An O atom (bonded to 2 In and 1 Ga at 1.92 to 2.14 Å) in amorphous InGaZnO4 with a low mass density of 5.53 g cm⁻³ (non-defective cell, melt-quench realization 4) was studied in HSE06 on r2SCAN geometries (remark: such values missed their lab check; a learned potential made the glass), where its ¹⁷O quadrupolar coupling constant C_Q equals 5.06 MHz.